Calculated properties

optB88-vdW//rev-vdW-DF2 run on AlH3(N(CH3)3) adsorbed on Al-terminated RuAl(100) precovered with 3.1 (Cp) per nm², slab area 1.61 × 10⁻¹⁴ cm² per cell (remark: the same calculation in rev-vdW-DF2 missed its lab check on clean surfaces) finished: adsorption energy (negative if bound) = -1.29 eV
r2SCAN+rVV10 run on CF2 on a c(2×2)-Cl/Cu(100) surface with half a monolayer of Cl in the fourfold hollows, intact molecule, surface coverage 0.99 nm^-2 (remark: not checked against measurements; a bond of the surface opens) finished: adsorption energy (negative if bound) = -0.28 eV
rev-vdW-DF2 run on N2H4 adsorbed on Mo(110) precovered with 1.1 PhMe per nm², slab area 1.75 × 10⁻¹⁴ cm² per cell (remark: this method missed its lab check on clean surfaces) finished: adsorption energy (negative if bound) = -1.53 eV
rev-vdW-DF2 run on RhH(CO)4 adsorbed on O-precovered Rh(111) with 7.9 O atoms per nm², slab area 1.01 × 10⁻¹⁴ cm² per cell (remark: this method missed its lab check on clean surfaces; a ligand is bound by another atom than usual; the layer rearranges into a higher form than its reference, and a lower one may exist; an adsorbed state may be short-lived; it may split as it lands; the search may have missed a lower arrangement of the layer) finished: adsorption energy (negative if bound) = -1.71 eV
optB88-vdW//rev-vdW-DF2 run on Ir(acac)(CO)2 coadsorbed with preadsorbed B (2.2 per nm²) on Ir(211), 1.82 nm² cell, acac: acetylacetonate (remark: the same calculation in rev-vdW-DF2 missed its lab check on clean surfaces) finished: adsorption energy (negative if bound) = -3.54 eV
RPBE//rev-vdW-DF2 run on adsorbed SiHCl3 on Si-terminated Mo3Si(110) carrying 7.4 pre-adsorbed Br per nm², slab area 1.35 × 10⁻¹⁴ cm² per cell (remark: the same calculation in rev-vdW-DF2 missed its lab check on clean surfaces) finished: adsorption energy (negative if bound) = 0.24 eV
rev-vdW-DF2//r2SCAN+rVV10 run on SiMeCl3 adsorbed on bare monoclinic HfO2(-111), intact molecule, surface coverage 0.76 nm^-2 (remark: not checked against measurements; at best metastable, as a reacted form is lower in r2SCAN+rVV10) finished: adsorption energy (negative if bound) = -1.23 eV
r2SCAN+rVV10 run on CF2/m-ZrO2(001) (clean surface), intact molecule, surface coverage 0.93 nm^-2 (remark: not checked against measurements; the surface is metastable, as it has a lower form; at best metastable, as a reacted form is lower in r2SCAN+rVV10; a bond of the surface opens) finished: adsorption energy (negative if bound) = -1.05 eV
r2SCAN+rVV10//rev-vdW-DF2 run on CH4 adsorbed on Si-terminated NbSi2(10-12) precovered with 7.8 CH3 per nm², 1.53 nm² cell (remark: the same calculation in rev-vdW-DF2 missed its lab check on clean surfaces; the surface itself rearranges; may include a further rebuilding of the surface) finished: adsorption energy (negative if bound) = -0.16 eV, change in adsorption energy from the clean surface (positive if weaker) = -0.02 eV
RPBE//rev-vdW-DF2 run on SiH3CH3 adsorbed on Si-terminated RhSi(011) (MnP type, axes b < a < c) carrying 12.6 preadsorbed Si per nm², slab area 1.58 × 10⁻¹⁴ cm² per cell (remark: the same calculation in rev-vdW-DF2 missed its lab check on clean surfaces; the search may have missed a lower arrangement of the layer) finished: adsorption energy (negative if bound) = 0.17 eV
RPBE-D3//r2SCAN+rVV10 run on SiMe2(NMe2)2 adsorbed on chlorinated rutile TiO2(110), with 2.6 terminal Cl and 2.6 bridging Cl per nm², intact molecule, surface coverage 0.87 nm^-2 (remark: not checked against measurements; its spin isn't that in which it was relaxed; the gap nearly closes, so it's sensitive to the cell and method; depends on the slab's thickness) finished: adsorption energy (negative if bound) = -1.01 eV
rev-vdW-DF2 run on SiH3Cl adsorbed on Co/Si-terminated CoSi(100) precovered with 4.3 PF3 per nm², 1.17 nm² cell (remark: this method missed its lab check on clean surfaces; it may split as it lands) finished: adsorption energy (negative if bound) = -1.08 eV, change in adsorption energy from the clean surface (positive if weaker) = 0.48 eV
HSE06-D3//r2SCAN+rVV10 run on SiMe3(NHSiMe3) adsorbed on bare bixbyite Y2O3(111), intact molecule, surface coverage 0.52 nm^-2 (remark: not checked against measurements) finished: adsorption energy (negative if bound) = -1.88 eV
rev-vdW-DF2//r2SCAN+rVV10 run on Pt(MeCp)Me3 adsorbed on bare Si(100), with buckled dimers (p(2×2)), intact molecule, surface coverage 0.85 nm^-2 (remark: the same calculation in r2SCAN+rVV10 missed its lab check; partly dissociated, with a bond stretched by over 18%; at best metastable, as a reacted form is lower in r2SCAN+rVV10) finished: adsorption energy (negative if bound) = -2.68 eV
rev-vdW-DF2 run on atomic I adsorbed on Al-terminated θ-CuAl2(001) precovered with 6.2 C2H5 per nm², slab area 1.46 × 10⁻¹⁴ cm² per cell (remark: this method missed its lab check on clean surfaces; the surface itself rearranges; the layer has a lower arrangement that the search missed) finished: adsorption energy (negative if bound) = -2.05 eV, change in adsorption energy from the clean surface (positive if weaker) = 0.80 eV
r2SCAN+rVV10//rev-vdW-DF2 run on chd adsorbed on Ru(0001) precovered with 1.9 (Cp) per nm², 1.59 nm² cell, chd: 1,3-cyclohexadiene (remark: the same calculation in rev-vdW-DF2 missed its lab check on clean surfaces) finished: adsorption energy (negative if bound) = -2.42 eV
r2SCAN+rVV10//rev-vdW-DF2 run on SiCl4 adsorbed on Si-terminated PtSi(011) (axes b < a < c) precovered with 3.8 CH2CHCH2 per nm², slab area 1.58 × 10⁻¹⁴ cm² per cell (remark: the same calculation in rev-vdW-DF2 missed its lab check on clean surfaces) finished: adsorption energy (negative if bound) = -0.53 eV, change in adsorption energy from the clean surface (positive if weaker) = -0.09 eV
RPBE//rev-vdW-DF2 run on H2 adsorbed on Si-terminated C54-TiSi2(111) precovered with 17.6 H per nm², 1.36 nm² cell (remark: the same calculation in rev-vdW-DF2 missed its lab check on clean surfaces; the surface itself rearranges; the layer has a lower arrangement that the search missed; the search may have missed a lower arrangement of the layer; may include a further rebuilding of the surface) finished: adsorption energy (negative if bound) = 0.01 eV, change in adsorption energy from the clean surface (positive if weaker) = 0.00 eV
RPBE//rev-vdW-DF2 run on SiBrI3 surface species on a Mo5Si3(110) slab with silicon termination (remark: the same calculation in rev-vdW-DF2 missed its lab check) finished: adsorption energy (negative if bound) = -0.68 eV, formation energy (against HBr(g), SiH4(g), HI(g) and H2(g)) = -3.07 eV
r2SCAN+rVV10 run on EtOH adsorbed on bare zinc-blende ZnS(110), coverage 0.82 per nm², intact (remark: this method missed its lab check) finished: adsorption energy (negative if bound) = -1.09 eV
RPBE//rev-vdW-DF2 run on RuCl3* on CsCl-structured RuSi(110), Ru/Si-terminated, precovered with 14.4 Si nm⁻², slab area 0.97 × 10⁻¹⁴ cm² per cell (remark: the same calculation in rev-vdW-DF2 missed its lab check on clean surfaces; the surface itself rearranges; the layer rearranges into a higher form than its reference, and a lower one may exist; an adsorbed state may be short-lived) finished: adsorption energy (negative if bound) = -3.97 eV, change in adsorption energy from the clean surface (positive if weaker) = -1.19 eV
optB88-vdW//rev-vdW-DF2 run on CO adsorbed on (110)-oriented, Al/Ni-terminated NiAl after prior adsorption of 4.3 Al(CH3) per nm², slab area 0.94 × 10⁻¹⁴ cm² per cell (remark: the same calculation in rev-vdW-DF2 missed its lab check on clean surfaces) finished: adsorption energy (negative if bound) = -1.31 eV, change in adsorption energy from the clean surface (positive if weaker) = -0.08 eV
HSE06-D3//r2SCAN+rVV10 run on NH2/hydroxylated MgO(111) with 13.1 bridging OH nm⁻², intact molecule, surface coverage 1.09 nm^-2 (remark: not checked against measurements) finished: adsorption energy (negative if bound) = -0.30 eV
HSE06-D3//r2SCAN+rVV10 run on W(NtBu)2(NMe2)2 adsorbed on bare AlN(10-10), intact molecule, surface coverage 0.59 nm^-2 (remark: not checked against measurements; at best metastable, as a reacted form is lower in r2SCAN+rVV10) finished: adsorption energy (negative if bound) = -5.25 eV
r2SCAN+rVV10 in VASP run on C2H4/GaN(10-10) adsorption system with a bare substrate, intact molecule, surface coverage 1.01 nm^-2 (remark: not checked against measurements) finished: adsorption energy (negative if bound) = -1.78 eV
optB88-vdW//rev-vdW-DF2 run on PF3/Si-covered δ-Ni2Si(100) (b < a < c, Ni-terminated, 15.3 Si/nm²), slab area 1.05 × 10⁻¹⁴ cm² per cell (remark: the same calculation in rev-vdW-DF2 missed its lab check on clean surfaces) finished: adsorption energy (negative if bound) = -0.39 eV
RPBE//rev-vdW-DF2 run on Cl/WSi2(112) (tetragonal, Si termination, I precoverage 4.8 nm⁻²), slab area 1.24 × 10⁻¹⁴ cm² per cell (remark: the same calculation in rev-vdW-DF2 missed its lab check on clean surfaces; the surface itself rearranges; the layer rearranges into a higher form than its reference, and a lower one may exist) finished: adsorption energy (negative if bound) = -1.98 eV, change in adsorption energy from the clean surface (positive if weaker) = 1.51 eV
r2SCAN+rVV10 run on InMe3 adsorbed on α-cristobalite SiO2(101) with 4.9 NH2 per nm², intact molecule, surface coverage 0.61 nm^-2 (remark: not checked against measurements; the surface is metastable, as it has a lower form) finished: adsorption energy (negative if bound) = -1.15 eV
r2SCAN+rVV10//rev-vdW-DF2 run on Sc(N(CH3)2)3 adsorbed on Al/Sc-terminated Al3Sc(111) precovered with 6.9 CH3 per nm², slab area 2.03 × 10⁻¹⁴ cm² per cell (remark: the same calculation in rev-vdW-DF2 missed its lab check on clean surfaces) finished: adsorption energy (negative if bound) = -1.30 eV
RPBE//rev-vdW-DF2 run on adsorbed Al(CH3)2Cl on Al-terminated Al3Ta(110) carrying 5.7 pre-adsorbed I per nm², slab area 1.4 × 10⁻¹⁴ cm² per cell (remark: the same calculation in rev-vdW-DF2 missed its lab check on clean surfaces) finished: adsorption energy (negative if bound) = -0.01 eV
rev-vdW-DF2//r2SCAN+rVV10 run on GaMe3 adsorbed on 4H-SiC(000-1), with one H on each top C atom, intact molecule, surface coverage 1.02 nm^-2 (remark: not checked against measurements) finished: adsorption energy (negative if bound) = -0.41 eV
RPBE run on OH/RuO2(110) adsorption system with a bare substrate, intact molecule, surface coverage 0.85 nm^-2 (remark: the same calculation in r2SCAN+rVV10 missed its lab check; the slab's magnetism is unchecked) finished: adsorption energy (negative if bound) = -2.51 eV